DFT results

Task: estimate the MVS result for HgCd₅STe₅ (Pmm2).
Answer: directionally averaged hole effective mass (harmonic mean) 0.350 m0

Q: What does PBEsol give for Ti₂ZrPb₃O₉ (Pm) (remark: doubtful)?
A: The directionally averaged hole effective mass (harmonic mean) is 0.512 m0.

Q: What does rVV10 give for tetragonal CHN (external pressure of 2 GPa) (remark: doubtful)?
A: The directionally averaged hole effective mass (harmonic mean) is 2.177 m0.

Q: What does HSE06 give for HfBi₂BaO₆ (R3) (under +2.25% shear between [0001] and [11̄00]) (remark: doubtful)?
A: The directionally averaged hole effective mass (harmonic mean) is 1.948 m0.

Task: estimate the LDA result for Al₄CO₄ (Cmc2₁) (under +6.75% shear between [010] and [100]) (remark: doubtful).
Answer: directionally averaged hole effective mass (harmonic mean) 4.491 m0

Q: What does TASK give for Bi₂Sr₃S₆ (R3̄m)?
A: The directionally averaged hole effective mass (harmonic mean) is 2.402 m0.

Q: What does r2SCAN give for HgAgPS₂O₂ (C2)?
A: The directionally averaged hole effective mass (harmonic mean) is 0.779 m0.

Task: estimate the EV93 result for cubic perovskite MnTlF₃ (remark: doubtful).
Answer: directionally averaged hole effective mass (harmonic mean) 3.408 m0

Task: estimate the rev-vdW-DF2 result for C₁₀H₈I₂N₂Pt (C2/c) (external pressure of 6 GPa) (remark: doubtful).
Answer: directionally averaged hole effective mass (harmonic mean) 1.915 m0

Task: estimate the LDA result for WOBr4 (I4) (-2.25% biaxial strain in the (001) plane).
Answer: directionally averaged hole effective mass (harmonic mean) 0.425 m0

Task: estimate the r2SCAN result for BiTaLi₆O₈ (Fmm2) (under uniaxial strain of -2% in the [010] direction) (remark: doubtful).
Answer: directionally averaged hole effective mass (harmonic mean) 2.630 m0

Q: What does r2SCAN give for CF-type Al₂CaO₄ (external pressure of 8 GPa)?
A: The directionally averaged hole effective mass (harmonic mean) is 1.370 m0.